Crystal  Symmetry  System  Method  Remark  Result
Nb5CoRu5Pt  Imm2  -  DFT (LDA)  -  density of states within about 0.4 eV of the Fermi level 0.931 states/eV per atom
NiPtSi4  P21212  -  TM  -  density of states within about 0.4 eV of the Fermi level 0.334 states/eV per atom
Hf5TiC2N4  C2/m  -  LAK  -  density of states within about 0.4 eV of the Fermi level 0.268 states/eV per atom
Y2Ag2MgGa2  P-1  C2/m order  DFT-HSE06  -  density of states within about 0.4 eV of the Fermi level 0.445 states/eV per atom
Nb2PtAl3  P63/mmc  on the lattice of Nb2NiAl3  r2SCAN-L  -  density of states within about 0.4 eV of the Fermi level 0.392 states/eV per atom
Cu3AuIn5Sn3  Cm  -  DFT-r2SCAN  -  density of states within about 0.4 eV of the Fermi level 0.321 states/eV per atom
ZnAs2  Pa-3  -  DFT-PBEsol  -  density of states within about 0.4 eV of the Fermi level 0.529 states/eV per atom
ZrPt2Sn  P42/mmc  -  DFT-r2SCAN  -  density of states within about 0.4 eV of the Fermi level 0.548 states/eV per atom
Nb3PtO8  Cm  -  DFT-HSE06  -  density of states within about 0.4 eV of the Fermi level 0.228 states/eV per atom
PbGe14Si  P3m1  -  DFT (LDA)  -  density of states within about 0.4 eV of the Fermi level 0.126 states/eV per atom
CaV2Se4  Pnma  -  DFT-PBEsol  doubtful: the average over energy may be far from the value at the Fermi level itself, and can even change the other way  density of states within about 0.4 eV of the Fermi level 0.672 states/eV per atom
PtNb2S6  P1  -  rev-vdW-DF2  -  density of states within about 0.4 eV of the Fermi level 0.395 states/eV per atom; energy relative to the C2/m order -4.310 meV/atom
Sc6CuAuAl4  I4/mmm  -  r2SCAN+rVV10  -  density of states within about 0.4 eV of the Fermi level 0.620 states/eV per atom
Co2AgS4  Fd-3m  at 5 GPa  DFT-PBEsol  -  density of states within about 0.4 eV of the Fermi level 0.483 states/eV per atom
CrAu6In  P4/mmm  spins alternating (110) planes  r2SCAN-L  -  density of states within about 0.4 eV of the Fermi level 0.373 states/eV per atom; largest spin moment on one atom 3.887 μB
VSi2C3  Cmc21  Cmc21 order with 56% unlike pairs  MN15-L  -  density of states within about 0.4 eV of the Fermi level 0.307 states/eV per atom; spin polarisation near the Fermi level 99.99 %; largest spin moment on one atom 1.084 μB